Within DD-RSH-CAM, a Re-on-Zr substitution in HZO (P-1) (ordered alloy) is found to have a r_min(Re–O), charge state q = 0 of 1.96 Å, a rhenium displacement from the lattice site in the 0 charge state of 0.24 Å, a r_min(Re–O), charge state q = -1 of 2.01 Å, a rhenium displacement from the lattice site in the -1 charge state of 0.35 Å, a r_min(Re–O), charge state q = -2 of 2.00 Å and a rhenium displacement from the lattice site in the -2 charge state of 0.42 Å.